DFT results

## Sc12Co6Bi in Im-3
DFT-r2SCAN results
V/N: 19.2 Å³/atom

## TiTa2Te4 in C2/m
DFT-r2SCAN results
average volume of titanium atoms by Bader partitioning: 12.7 Å^3
average volume of tantalum atoms by Bader partitioning: 16.4 Å^3
average volume of tellurium atoms by Bader partitioning: 31.4 Å^3

## Y3SbP in Pnma
r2SCAN+rVV10 results
NN Y–P separation: 2.64 Å
NN Y–Sb separation: 3.19 Å

## Cs2KNa2ReO6 in C2/m
DFT-r2SCAN results
O 2p PDOS per atom integrated over occupied states: 5.0
centroid of the occupied O 2p PDOS (E_VBM = 0): -1.69 eV

## Ba6Au3N2 in I4/mmm
DFT-r2SCAN results
mean interband ε″ (800–2500 nm): 13

## La2Ga2IBr in P3m1
r2SCAN+rVV10 results
minimum Ga–Ga interatomic distance: 2.57 Å
NN La–Br separation: 3.08 Å
NN La–Ga separation: 3.08 Å
NN La–I separation: 3.28 Å

## Sr2AgIn3 in Cm
DFT-r2SCAN results
ρλ along the worst axis: 33.3 ×10⁻¹⁶ Ω m²

## LaYPd4Ge2 in P-6m2
DFT-r2SCAN results
EFG Vzz (La): -8.73 ×10²¹ V/m²
EFG asymmetry parameter η at the La site: 0.00
magnitude of CQ(La): 43.5 MHz
highest pure quadrupole resonance frequency of lanthanum: 9.32 MHz
EFG Vzz (Y): -3.46 ×10²¹ V/m²
EFG asymmetry parameter η at the Y site: 0.00

## Lu3Ni7B2 in P6_3/mmc
DFT-r2SCAN results
imaginary part of the interband dielectric function at 0.5 eV: 45
imaginary part of the interband dielectric function at 0.75 eV: 63
imaginary part of the interband dielectric function at 1 eV: 53
imaginary part of the interband dielectric function at 1.25 eV: 39
imaginary part of the interband dielectric function at 1.5 eV: 33
imaginary part of the interband dielectric function at 2 eV: 22

## Y6Si2AsTe3 in C2/m
r2SCAN+rVV10 results
imaginary part of the interband dielectric function at 0.5 eV: 0.36
imaginary part of the interband dielectric function at 0.75 eV: 0.45
imaginary part of the interband dielectric function at 1 eV: 1.6
imaginary part of the interband dielectric function at 1.25 eV: 6.9
imaginary part of the interband dielectric function at 1.5 eV: 11
imaginary part of the interband dielectric function at 2 eV: 9.7

## FePdGa2 in P4/mmm
DFT-r2SCAN results
lightness (L*): 79
a* coordinate in CIELAB color space: -1
yellowness (b*): 8
C*: 8

## La7Mo7O30 in R-3
r2SCAN+U results
electron density-of-states effective mass: 1.3 m_0
electron effective density of states (Nc) at room temperature: 3.6e+19 cm⁻³
separation between the lowest conduction band and the next one of the same spin: 0.11 eV
energy distance to the bottom of the conduction band of opposite spin: 0.11 eV
mh*: 50 m_0
mh* (DOS): 8.8 m_0

## Ba2CaIn2O6 in I4/mmm
DFT-r2SCAN results
K0: 108 GPa

## CsBiZn2Br8 in R-3
r2SCAN+rVV10 results
energy above the ground-state hull: 27 meV/atom
E_coh: 2.67 eV per atom
density ρ: 4.78 g/cc
ΔHf (incl. SOC): -1.091 eV per atom

## HfZrTi2P2 in I4mm
DFT-r2SCAN results
V/N: 16.2 Å³/atom

## CuSbS2 in C2/c
DFT-r2SCAN results
elastic tensor component C11: 80.1 GPa
elastic tensor component C12: 28.8 GPa
elastic tensor component C13: 18.2 GPa
elastic tensor component C22: 37.6 GPa
elastic tensor component C23: 23.1 GPa
elastic tensor component C33: 58.1 GPa